DFT results

We ran B3LYP on vanadium substituting for Hf (site 4 of 4) in ordered HfS1.5Se0.5 (P3m1) (1/12 substitution) (remark: doubtful) and found that its computed largest spacing between adjacent energy levels near the Fermi level is 0.523 eV. We ran HSE06 on the (10-10) surface of zirconium rhodium germanide (ZrRh3Ge2) (P6_3/mmc) (7.3 Å thick layer) (remark: doubtful: it includes the strain energy of another functional's geometry) and found that its surface energy σ is 2.09 J/m2. We ran r²SCAN on a (10-11)-oriented intermetallic Mg4Au2Sn surface (R-3m) (11.9 Å thick layer) and found that its computed VBM–CBM gap is 0.00 eV. When a neutral v_Ni center (site 2 of 4) in intermetallic TaFe2Ni9 (P4/mmm) (48-atom supercell) is calculated with r²SCAN, the density of states within about 0.4 eV of the Fermi energy is 0.537 states/eV per atom, the spin polarisation in the vicinity of the Fermi level is -47.44 %, the total magnetic moment per cell is 41.03 Bohr magnetons and the maximum spin magnetic moment on a single atom is 3.332 Bohr magnetons.